DFT results

HISS gives the C vacancy-H complex in the near-interface region of SiO₂ on polar faces of 4H-SiC (3.8 Å inside 4H-SiC from interface 1, SiO₂/4H-SiC on the (0001) Si face) (remark: one site in one model; the passivant doesn't stay bonded at the defect; the same calculation in HSE06 missed its lab check) a transition level above valence band of 4H-SiC (0/-1) of 2.69 eV.